Calculated properties

potassium manganese chloride (K2MnCl6) (Fm-3m), point defect Se_Cl, substitution level 1/24 / RS-DDH (remark: doubtful) / calculated widest band gap in the vicinity of the Fermi level: 1.104 eV / calculated HOMO-LUMO gap: 1.104 eV
zirconium manganese germanide (ZrMnGe) (I4/mmm), (0 0 1) facet, d_slab = 13.5 Å / r2SCAN+rVV10 / calculated electronic band gap: 0.0 eV
Ca3In4Ge2 (P31m), Pb substituting for In (12-fold site), 1 in 12 / r²SCAN / density of electronic states g(E) within roughly 0.4 eV on either side of the Fermi level: 0.342 states/eV per atom
PoSe (P4/mmm) / WC (remark: doubtful: the cell and its end members may not have kept one structure) / mixing energy relative to Po and Se in the Pm-3m structure: -2.070 meV atom⁻¹
AgZn2BO4(1 0 0) (I-42m), d_slab = 7.1 Å / r²SCAN / average nearest-neighbour interatomic distance: 1.700 Å / vertical distance between the film's topmost and bottommost nuclei: 6.429 Å / minimum nearest-neighbour distance: 1.426 Å
intermetallic Ru5Ir (P-62m) / HISS / density of electronic states g(E) within roughly 0.4 eV on either side of the Fermi level: 0.629 states/eV per atom
Na5InO4 (Pmmn), (001) surface, 10.9 Å film / r2SCAN+rVV10 (remark: doubtful: it includes the strain energy of another functional's geometry) / specific surface energy: 0.9 J m-2
HfSeTe (Pm), sheet, N = 2 layers / HSE12s (remark: doubtful) / calculated electronic band gap: 0.3 eV